Simulation summary

formula  space group  method  nearest neighbours (B–O) [Å]  nearest neighbours (Si–O) [Å]  nearest neighbours (Li–O) [Å]  nearest neighbours (Sn–O) [Å]
Li3SnSiO4(BO3)  #11  DFT-r2SCAN  1.34  1.61  1.91  2.02